First-principles data

## tantalum niobium nitride TaNbN (P4/nmm)
r2SCAN results
ρ_calc: 12.17 g/cm3
avg. NN distance rNN: 2.235 Å
a: 3.134 Å
cell length c: 7.998 Å
avg. 1NN shell distance (Nb site): 2.246 Å

## Sn3SiO8 (C2/m)
r2SCAN results
mean atomic volume: 11 Å3/atom

## tin cadmium sulfide SnCdS2 (R-3m), in the unit cell of SnHgS2
r2SCAN results
avg. NN distance rNN: 2.855 Å
⟨dNN⟩ (Cd site, 12-fold coordination): 3.694 Å

## intermetallic NbAg2Cu (P4/mmm)
SOGGA results
remark: doubtful: a missing or small moment may come from starting with too little spin, or none
density of states N(E) averaged over approximately EF ± 0.2 eV: 1.546 states/eV per atom
average Fermi velocity: 2.016 10⁵ m/s